Simulation summary

HfTi2W8Zr (space group No. 156), Nb replacing Ti (Nb_Ti) (next to 1 Hf, 3 Ti and 12 W), 16.7% Nb substitution | DFT-PBE | density of states within about 0.4 eV of the Fermi level: 0.577 states/eV per atom
Ta2SiGe (space group Pmm2) | r²SCAN+SOC | density of states within about 0.4 eV of the Fermi level: 0.346 states/eV per atom
Rh3Bi2S2 (space group C2/m) | SCAN | density of states within about 0.4 eV of the Fermi level: 0.347 states/eV per atom
AsIn2N (space group No. 160), Cd replacing In (Cd_In) (3-fold site), 12.5% Cd-doped, at a (0001) biaxial strain of -2% (ordered structure's axes) | PW91 | density of states within about 0.4 eV of the Fermi level: 0.175 states/eV per atom
TaNbAl6 (space group C2/m), neutral Nb-on-Al antisite (next to 8 Al, 3 Nb and 1 Ta), 24-atom cell | DFT-PBE | density of states within about 0.4 eV of the Fermi level: 0.324 states/eV per atom
Al10TaW (space group No. 149), neutral Al monovacancy (V_Al) (site 1 of 5), 36-site supercell | DFT-PBEsol (remark: doubtful) | density of states within about 0.4 eV of the Fermi level: 0.385 states/eV per atom
AlCo2 (space group No. 164), neutral Co monovacancy (V_Co) (next to 8 Co), 36-site supercell | DFT (LDA) | density of states within about 0.4 eV of the Fermi level: 1.062 states/eV per atom | spin polarisation near the Fermi level: -45.57 % | net spin moment of the cell: 16.82 μB | largest spin moment on one atom: 1.570 μB
Lu5Sc3Te (space group No. 189) | DFT-PBE | density of states within about 0.4 eV of the Fermi level: 1.088 states/eV per atom | highest zone-centre vibration of the computed cell: 187.9 cm⁻¹ | energy of mixing from Lu8Te and Sc8Te in the P-62m structure: 25.24 meV/atom